Simulation summary

clean (001) face of TiSi2 in the C54 structure, surface Ti atom (bonded to 8 Si, and to Cl of the adsorbate; 0.1 Å above the adsorbate-free surface's top heavy atom) beside intact adsorbed MoO2Cl2, θ = 0.64 nm⁻²
functional: RPBE ΔSCF on r²SCAN+rVV10 geometries
remark: its lab check passed, but had no case like this; the thin slab distorts; the surface is metastable, as it has a lower form; partly dissociated, with a bond stretched by over 18%; at best metastable, as a reacted form is lower
Ti 2p3/2 CLS relative to the substrate component: 0.68 eV